Within r2SCAN meta-GGA, thulium iridium germanide (TmIrGe<sub>2</sub>) (space group Immm) (remark: 4f moments left out) is found to have a total magnetic moment per atom of 0.00 μB per atom.
Within r2SCAN meta-GGA, Cs2 Na1 O4 Rb1 (space group C2) is found to have a total magnetic moment per atom of 0.00 μB per atom.
F3 O3 V2 (space group P1) was studied in r²SCAN+U, where its total magnetic moment per atom equals 0.00 μB per atom.
Within r²SCANh, manganese technetium bromide (MnTcBr<sub>6</sub>) (space group P-31m) is found to have a total magnetic moment per atom of 0.25 μB per atom.
intermetallic NbMoBe<sub>4</sub> (space group F-43m) was studied in r2SCAN meta-GGA, where its total magnetic moment per atom equals 0.00 μB per atom.
Within r2SCAN meta-GGA, intermetallic Gd<sub>2</sub>Au<sub>2</sub>Sn (space group P4<sub>2</sub>/mnm) (remark: the magnetic order is undecided) is found to have a total magnetic moment per atom of 0.01 μB per atom.
Ag2NiBr6 (space group R-3) was studied in r²SCAN+rVV10, where its total magnetic moment per atom equals 0.44 μB per atom.
Within r²SCAN+rVV10, sodium thiophosphate (Na<sub>3</sub>PS<sub>4</sub>) (space group I-42m) is found to have a total magnetic moment per atom of 0.00 μB per atom.
Within r²SCAN+rVV10, Cl1 Rh1 S1 (space group R3m) is found to have a total magnetic moment per atom of 0.00 μB per atom.
nickel aluminum silicide (Ni<sub>2</sub>Al<sub>2</sub>Si) (space group P-3m1) was studied in GGA-PBE, where its total magnetic moment per atom equals 0.00 μB per atom.
Within GGA-PBE, lanthanum scandium tantalum nitride (La<sub>2</sub>Sc<sub>3</sub>Ta<sub>4</sub>N<sub>11</sub>) (space group C2/m) is found to have a total magnetic moment per atom of 0.00 μB per atom.
Within r2SCAN meta-GGA, Na2CdSbS4 (space group P2) is found to have a total magnetic moment per atom of 0.00 μB per atom.